DFT results

Formula, Space group, Case, Theory, Remark, γ_surf [J/m²]
Pd3AsSe, "C2/m, #12", "(001)-oriented surface, 19.2 Å thick film", HSE03, doubtful: it includes the strain energy of another functional's geometry, 0.45
Sc3Ir2Zn, P4/mmm, "(101) surface, 9.1 Å film", HSE12, doubtful: it includes the strain energy of another functional's geometry, 2.21